Calculated properties

Compound & Symmetry & Case & Functional & Remark & Result \\
\hline
HfO2 & Pca21 & Y on Hf's site, net spin 1 μB at charge 0 and 0 μB at charge -1 & DFT-HSE06 & the same atoms are lower as another defect & mass-weighted displacement ΔQ between the charge states (0/-1) 3.28 amu^½ Å; largest displacement of an atom between the charge states (0/-1) 0.20 Å \\
beta-Si3N4 & P63/m & Mg on Si's site, net spin 1 μB at charge -1 and 0 μB at charge -2 & DFT-HSE06 & - & mass-weighted displacement ΔQ between the charge states (-1/-2) 1.06 amu^½ Å; largest displacement of an atom between the charge states (-1/-2) 0.10 Å \\